Within PET-OMat-S (machine-learned potential), CuPN2 (I-42d) (+0.8% biaxial strain in the (100) plane) is found to have an elastic strain energy of 1.184 meV atom⁻¹ and a ⟨σ∥⟩ (tension positive) of 2.405 GPa.
Si5Ge4Sn (Imm2) (+2.4% uniaxial strain along [001]) was studied in HSEsol, where its calculated bandgap equals 0.63 eV.
Within GGA-PBEsol, CoAg4 (Ibam) (+1.5% uniaxial strain along [100]) is found to have a unit-cell parameter a of 5.552 Å, a length of lattice vector b of 12.39 Å, a lattice parameter c of 4.624 Å, a density of 10.24 g/cm³, a ⟨dNN⟩ of 2.582 Å and a shortest Ag–neighbor distance in the first coordination shell of 2.597 Å.
Within rigid-ion Morse (force field), cuprite (Cu2O) (+6.75% shear strain between [110] and [001]) is found to have an elastic strain energy of 3.768 meV atom⁻¹ and a τ of 1.433 GPa.
Within r²SCAN, URb2Br6 (Fm-3m) (+3% biaxial strain in the (001) plane) is found to have a calculated bandgap of 0.65 eV.
Within EAM (force field), Ni5PdPtFe (P4/mmm) is found to have a C44 of 100.6 GPa, a polycrystalline Poisson's ratio ν (Hill average) of 0.365, a longitudinal acoustic velocity (polycrystalline average) of 4.502 km s⁻¹, a transverse elastic wave velocity in the polycrystal of 2.074 km s⁻¹ and a Debye temperature (elastic) of 305.4 K.
Within r²SCAN+D3(BJ), GaTlSSe (P63mc) (+2.4% uniaxial strain along [11-20]) is found to have an average volume per atom of 26.0 A^3/atom.
Sn2H2Cl4 (P21/c) (at 2 GPa) was studied in r²SCAN+rVV10, where its average volume per atom equals 21.5 A^3/atom.
Within HSE06, AgGaSe2 (P42/m) (on the lattice of AgAlSe2) is found to have a ⟨dNN⟩ of 2.445 Å and an average Ga-site bond length (4 nearest neighbors) of 2.427 Å.
Ga2Cu2Eu (P4/nmm) was studied in GGA-PBEsol, where its average volume per atom equals 17.3 A^3/atom.
SnSi6C3Ge4 (Cm) was studied in LDA, where its density of states within about 0.4 eV of the Fermi energy equals 0.188 states/eV per atom.
YBaSe2H (P4/mmm) was studied in CAM-B3LYP, where its calculated min. direct gap equals 5.478 eV.